Computed values

Nb$_3$SnSe$_2$S$_6$, two-dimensional structure; GFN1-xTB (tight binding) (remark: doubtful: the cell and its end members may not have kept one structure); ΔE$_{mix}$ vs. isostructural 2D Nb$_3$SnS$_8$ and 2D Nb$_3$SnSe$_8$ -20.82 meV atom⁻¹